Simulation summary

| Crystal | Space group | Case | Theory | Remark | Result |
|---|---|---|---|---|---|
| 4H-SiC | P63mc | Al on Si's site next to Mg on Si's site, 4H polytype, charge -1, spin 1, on the hexagonal site of Si and the quasi-cubic site of Si, about Cs symmetry, nucleus: C with 2 Si at 1.82 to 1.83 Å, 1 Al at 1.96 Å and 1 Mg at 2.13 Å, with the most spin | r²SCAN on HSE06 geometries | in a test radical the isotropic part was over 25% off the all-electron value | isotropic ¹³C hyperfine coupling a 41.0 MHz; axial ¹³C hyperfine coupling b (A∥ = a + 2b) 25.9 MHz |
| amorphous oxide with a metal composition of In:Ga:Zn = 1:3:2 | - | O atom (bonded to 2 In and 1 Ga; 3.24 Å from the defect) at interstitial H (charge -1; as a hydroxyl; nearest metals Zn at 2.7 Å, Ga at 2.7 Å, Ga at 2.9 Å, In at 2.9 Å and Ga at 3.2 Å) | r2SCAN meta-GGA | not checked against measurements; a learned potential made the glass; metals trap two of the electrons, and in HSE06 such forms are almost never as stable as charge +1; without the cell's charged background, about 0.2 eV higher per unit of positive charge; with the core hole its sign may differ | initial-state O 1s binding-energy shift (relative to its element's mean in the defect-free film) -0.17 eV; initial-state O 1s binding-energy shift (relative to the same atom without the defect) -0.23 eV |
| copper (100) (clean starting surface, added chlorine coverage 3.9 nm⁻²) | - | recoil ejection of Cu from the surface, out-of-plane outward kick to Cu, surface bonds 8 Cu-Cu and 1 Cu-Cl, 1.69 Å below the highest atom, 1.01 nm² cell, T 0 K | r²SCAN molecular dynamics | this method missed its lab check on differences between elements' cohesive energies; it probably has to squeeze past another atom; from the kinematics of one elastic head-on hit from behind, so not a sputtering threshold | minimum He ion energy to give the threshold recoil 23.7 eV; minimum Ne ion energy to give the threshold recoil 7.21 eV; minimum Ar ion energy to give the threshold recoil 5.57 eV; minimum Kr ion energy to give the threshold recoil 5.38 eV; minimum Xe ion energy to give the threshold recoil 6.00 eV; minimum electron energy to give the threshold recoil 135 keV |
| PtAl₂ intermetallic | Fm3̄m | vacancy-mediated migration of copper, Al-substitutional, in a pair with V_Al, rich limits at Δμi = 0 or zero vacancy formation energy, whichever is reached first, without other compounds | RPBE on r²SCAN geometries | the same calculation in r2SCAN missed its lab check; diffusion in real samples may be far faster | activation energy of diffusion with equilibrium vacancies (Pt-rich) 1.63 eV; activation energy of diffusion with equilibrium vacancies (Al-rich) 2.95 eV |
| amorphous SiO2 with 4.1 Si-CH3 per nm² | - | one impact of a neutral 5 eV H atom, incident along the normal, aimed at a point 0.1 Å from the highest Si atom, on a line that passes 1.28 Å from H 1.7 Å above the top and 1.40 Å from C 0.8 Å above the top, slab at 0 K, depths below the host's highest atom, negative above it | r²SCAN molecular dynamics | one trajectory, not a mean; a learned potential made the glass | gain in potential energy (at 0.3 fs) -0.01 eV; gain in potential energy (at 2.3 fs) -0.01 eV; gain in potential energy (at 4.4 fs) 0.03 eV; gain in potential energy (at 6.4 fs) 0.26 eV; gain in potential energy (at 8.5 fs) 0.77 eV; gain in potential energy (at 10.7 fs) 1.33 eV |
| reaction Rh(cod)(Cp)* + O* → Rh(cyclo[CCH2CH2CHCHCH2CH2CH])(Cp)* + OH* on Rh(211) precovered with 7.9 O per nm² | - | 1.78 nm² cell, cod: 1,5-cyclooctadiene | r²SCAN+rVV10//rev-vdW-DF2 | the same calculation in rev-vdW-DF2 missed its lab check on clean surfaces' barriers; the barrier may be too high, as the path starts above the reactants' lowest state; the surface itself rearranges; the layer rearranges into a higher form than its reference, and a lower one may exist; the slab's lower magnetic state isn't used; the clean surface's cell may differ in width | energy of the transition state less that on the clean surface, both relative to the gas 3.83 eV |
| additional Sb atom in phosphosilicate glass (PSG) containing one P atom for every eight Si atoms | - | charge state 0, ground-state site in each structural model, averaged over models | HSE06 on r²SCAN geometries | not checked against measurements; the glass is a bond-switching model | solution energy (against a free Sb atom) 0.37 eV |
| clean (110) surface of molybdenum | - | band of the umbrella of CH3 bonded to three Mo (mixed with the antisymmetric deformation of CH3 bonded to three Mo; one mode per cell) at the reacting site before the step Me* → CH2* + H* (earlier: Me is adsorbed alone), 1.1 nm² surface cell | r²SCAN+rVV10 | not checked against measurements | infrared intensity (per cell, field normal to the surface) 18 km/mol |
| amorphous In-Zn oxide (In:Zn = 1:2) | - | O atom (bonded to 4 In; 3.67 Å from the defect) at interstitial H (charge -1; as H on metal; nearest metals Zn at 1.8 Å, In at 2.0 Å, In at 2.1 Å, Zn at 2.9 Å and Zn at 2.9 Å) | r2SCAN meta-GGA | such values missed their lab check; a learned potential made the glass; usually not the lowest form at this charge; includes a lasting rearrangement of the glass; the sign means little, as η is near 1 | quadrupole coupling C_Q of ¹⁷O 1.21 MHz; field-gradient asymmetry η 0.90 |
| bare monoclinic HfO2(001) | - | surface Hf atom (bonded to 4 O, and to 2 Cl of the adsorbate; 0.8 Å below the adsorbate-free surface's top heavy atom) beside intact adsorbed HfCl4, coverage 0.95 per nm² | r²SCAN ΔSCF on r²SCAN+rVV10 geometries | its lab check passed, but had no case like this; the surface is metastable, as it has a lower form; partly dissociated, with a bond stretched by over 18%; its calibration, in a metal, may not carry over; a bond of the surface opens; less sure for a transition metal in a compound | core-level Hf 4f7/2 binding energy (from the vacuum level of the adsorbate-free surface, calibrated to one measured line) 22.41 eV |
| aqueous redox couple [WOF₅]⁻/[WF₅(OH)]⁻, written as [WOF₅]⁻ + H⁺ + e⁻ ⇌ [WF₅(OH)]⁻ | - | - | r²SCAN-D4/SMD//B3LYP-D4 with 12 explicit outer waters | the method's mean absolute error on like measurements is 0.30 V; a species often fell apart among outer waters | standard reduction potential vs SHE -0.82 V |
| Ta(CH₃)₃Cl₂ + PH₃ → Ta(CH₃)₂(PH₂)Cl₂ + CH₄ (gas-phase protonolysis) | - | - | transition-state theory with Eckart tunneling on CCSD(T)//ωB97X-D3(BJ) | the same calculation in ωB97M-V missed its lab check on rates; its basis overbinds saddles with such heavy atoms, so the barrier is probably too low | log10 of the rate constant in cm³ molecule⁻¹ s⁻¹ (100 °C, high-pressure limit) -27.3; log10 of the rate constant in cm³ molecule⁻¹ s⁻¹ (200 °C, high-pressure limit) -24.5; log10 of the rate constant in cm³ molecule⁻¹ s⁻¹ (300 °C, high-pressure limit) -22.7; log10 of the rate constant in cm³ molecule⁻¹ s⁻¹ (400 °C, high-pressure limit) -21.3 |